| Compound | Symmetry | Theory | Density [g/cm³] | Energy above competing phases [meV/atom] | Cohesive energy [eV/atom] |
|---|---|---|---|---|---|
| CsLaTiO4 | P4/nmm | DFT (PBE) | 5.28 | 77 | 6.15 |